Simulation summary

[HSE06 (relaxed in HSE06)] one Cl atom replacing one O atom in amorphous In-Ga-Zn oxide (In:Ga:Zn atomic ratio 1:3:2), avg. over sites (remark: a learned potential made the glass; not checked against measurements): Fermi level, counted upwards from the conduction band minimum, at which the ion takes two electrons and parts into a neutral O vacancy and a distant ion (charge +1) = -0.01 eV
[DD-PBE0] F_O in a-Ga2O3, on a threefold-coordinated O site with Ga neighbors at 1.85, 1.85 and 1.96 Å in the pristine host (remark: a learned potential made the glass; not checked against measurements; one site in one model): Fermi level, counted upwards from the conduction band minimum, at which the ion takes two electrons and parts into a neutral O vacancy and a distant ion (charge +1) = -0.53 eV
[DD-PBE0] one F atom replacing one O atom in amorphous In-Ga-Zn oxide (In:Ga:Zn atomic ratio 4:2:3), where the host O had bonds of 1.83 Å to Ga, 2.03 Å to Zn and 2.18 Å to In (remark: a learned potential made the glass; not checked against measurements; one site in one model): Fermi level, counted upwards from the conduction band minimum, at which the ion takes two electrons and parts into a neutral O vacancy and a distant ion (charge +1) = 0.45 eV
[DD-PBE0] one F atom replacing one O atom in amorphous In-Ga-Zn oxide (In:Ga:Zn atomic ratio 3:1:1), avg. over sites (remark: a learned potential made the glass; not checked against measurements; the sites that gave a value needn't be typical; some of the neutral vacancies are shallow in r2SCAN, and may ionise in a larger cell): Fermi level, counted upwards from the conduction band minimum, at which the ion takes two electrons and parts into a neutral O vacancy and a distant ion (charge +1) = 0.50 eV